Computed values

When ordered MoS$_{0.75}$Se$_{1.25}$ [Pm] (uniaxial strain ε = +0.5% along [100]) is calculated with PBE+D3(BJ), the hole mass (harmonic mean over directions) is 0.857 m_e, the energy relative to the unstrained cell is 0.239 meV/atom and the uniaxial stress, positive in tension is 0.927 GPa.
When ordered Sc$_{0.6}$In$_{0.4}$N [I4/mmm] ((110) in-plane biaxial strain of +1.5%) is calculated with PBE (remark: doubtful), the hole mass (harmonic mean over directions) is 0.480 m_e.
We ran PBEsol on Cd5ZnS6 [R3] (-2% biaxial strain in the (0001) plane) and found that its hole mass (harmonic mean over directions) is 0.341 m_e, its energy relative to the unstrained cell is 6.718 meV/atom and its mean in-plane stress, positive in tension is -2.111 GPa.
We ran r2SCAN on tetragonal Ruddlesden-Popper Sr$_{3}$Hf$_{2}$O$_{7}$ [I4/mmm] (at 1.5 GPa) and found that its hole mass (harmonic mean over directions) is 1.386 m_e.